Formula	Case	Method	Remark	Result
the reaction IrCp(CO)2* → Ir(cyclo[CCHCHCHCH])(CO)2* + H* on Ir(211) precovered with 1.6 (Cp) per nm²	1.82 nm² cell	harmonic transition-state theory on RPBE//rev-vdW-DF2	may be too fast, as any rise to the separated fragments isn't counted	log10 of the forward rate constant in s⁻¹ (200 °C) 8.0; log10 of the forward rate constant in s⁻¹ (300 °C) 8.9; log10 of the forward rate constant in s⁻¹ (400 °C) 9.5; log10 of the reaction probability per collision from the gas (300 °C, if the layer doesn't block it) 0.0
SiIN(CH3)2* → N(CH3)2* + SiI* on Si/Ti-terminated Ti5Si3(0001)	-	harmonic transition-state theory on rev-vdW-DF2	this method missed its lab check on barriers; the program warned about an electronic state	log10 of the forward rate constant in s⁻¹ (200 °C) 2.1; log10 of the forward rate constant in s⁻¹ (300 °C) 4.2; log10 of the forward rate constant in s⁻¹ (400 °C) 5.6; log10 of the backward rate constant in s⁻¹ (300 °C, per site at unit coverages) 4.5
the reaction CH3CH2I* → C2H5* + I* on Ru(0001) precovered with 1.3 hfac per nm²	1.59 nm² cell, hfac: hexafluoroacetylacetonate	harmonic transition-state theory on r²SCAN+rVV10//rev-vdW-DF2	the same calculation in rev-vdW-DF2 missed its lab check on clean surfaces' barriers; further bonds break past the saddle	log10 of the forward rate constant in s⁻¹ (200 °C) 10.3; log10 of the forward rate constant in s⁻¹ (300 °C) 10.8; log10 of the forward rate constant in s⁻¹ (400 °C) 11.1; log10 of the backward rate constant in s⁻¹ (300 °C, per site at unit coverages) -4.1
reaction Sc(acac)3* → Sc(acac)2* + acac* on Al/Sc-terminated Al3Sc(111) precovered with 4.9 CH3 per nm²	2.03 nm² cell, acac: acetylacetonate	harmonic transition-state theory on r²SCAN+rVV10//rev-vdW-DF2	the same calculation in rev-vdW-DF2 missed its lab check on clean surfaces' barriers; DFT didn't follow the whole path; may be too fast, as any rise to the separated fragments isn't counted	log10 of the forward rate constant in s⁻¹ (200 °C) 1.2; log10 of the forward rate constant in s⁻¹ (300 °C) 3.3; log10 of the forward rate constant in s⁻¹ (400 °C) 4.8; log10 of the reaction probability per collision from the gas (300 °C, if the layer doesn't block it) -5.2